With r²SCAN+rVV10, we obtain for a Si dangling bond (backed by two O and one Si) near the interface of SiO2 on Si0.75Ge0.25(110) strained to Si (1.4 Å into the amorphous SiO2 from interface 1, total charge 0, reaction: Si-H + HCl → Si-Cl + H2) (remark: one path at one site in one model; the products have a lower arrangement; not checked against measurements) a final-state energy relative to the isolated neutral passivated site and gas-phase HCl of -0.34 eV.
With HSE06, we obtain for Si dangling bond back-bonded to two Si and one O near the HfSiO4/Si(001) interface (0.7 Å into the Si from interface 1, the upper (001) face of Si against HfSiO4, total charge 0, reaction: Si-H + HCl → Si-Cl + H2) (remark: one path at one site in one model; the products have a lower arrangement; not checked against measurements) a final-state energy relative to the isolated neutral passivated site and gas-phase HCl of 0.47 eV.